Formula & Symmetry & Theory & Formation energy [eV/atom] & expt. \\
\hline
calcium indium sulfide & P$\bar{3}$m1 & HSE06 & -1.1 & - \\
cesium calcium chloride & P6$_3$/mmc & r2SCAN+rVV10 & -2.7 & - \\
RbAuBr2 & I4/mcm & r2SCAN+rVV10 & -1.1 & - \\
Cs$_7$Ni$_2$Cl$_{11}$ & C2/m & r2SCAN+U & -1.9 & - \\
Rb2AgNbS4 & Fddd & r2SCAN+rVV10 & -1.2 & - \\
LiCeBi2 & P4/nmm & r2SCAN & -0.8 & - \\
Li$_2$FeN$_2$ & Ibam & r2SCAN+rVV10 & -0.5 & - \\
LiMn$_2$P & F$\bar{4}$3m & r2SCAN & -0.3 & - \\
UCuPO & P4/nmm & r2SCAN & -1.9 & - \\
B2 ruthenium monosilicide & - & PBE & -0.6 & RuSi (phase not stated): formation enthalpy = -67 kJ/mol (298 K) \\
silver indium telluride & I$\bar{4}$2d & HSE06 & -0.4 & formation enthalpy = -123 kJ/mol, or -0.3187 eV/atom \\
Mg$_3$Tc$_2$H$_{15}$ & R3 & r2SCAN & -0.1 & - \\
cubic ThCs$_2$I$_6$ & Fm$\bar{3}$m, no. 225 & r2SCAN+rVV10 & -1.6 & - \\
GdRuPO & P4/nmm & r2SCAN & -2.2 & - \\
Li5Fe2Si2O9 & P-1 & r2SCAN+U & -2.4 & - \\
La$_4$LuIrPb$_2$ & I4/mcm & r2SCAN & -0.7 & - \\
CsCuHgTe$_2$ & I$\bar{4}$m2 & r2SCAN & -0.5 & - \\
Sr2AlOsO6 & Fm-3m & r2SCAN & -2.6 & - \\
NbSCl$_3$ & P$\bar{1}$ & r2SCAN+rVV10 & -1.4 & - \\
KBS$_2$O$_8$ & P$\bar{4}$ & r2SCAN & -1.7 & - \\
Ti2OS & P63/mmc & PBE & -1.8 & - \\
EuIr$_2$P$_2$ & P4/nmm & r2SCAN & -1.0 & - \\
K2LiScBi2 & Ibam & PBE & -0.6 & - \\
K$_2$CuNbSe$_4$ & Fddd & r2SCANh & -1.1 & - \\